Calculated properties

According to r²SCAN, an O atom (bonded to 1 In, 1 Ga and 2 Zn; 3.39 Å from the defect) at interstitial H (charge +1; as a hydroxyl; nearest metals Zn at 2.3 Å, Zn at 2.4 Å, In at 2.6 Å, Zn at 2.7 Å and Ga at 2.9 Å) in a-InGaZnO4 (low density, 4.75 g/cc) (remark: such values missed their lab check; a learned potential made the glass) has a ¹⁷O quadrupolar coupling constant C_Q of -2.84 MHz and an asymmetry ηQ of the quadrupole coupling tensor of 0.37.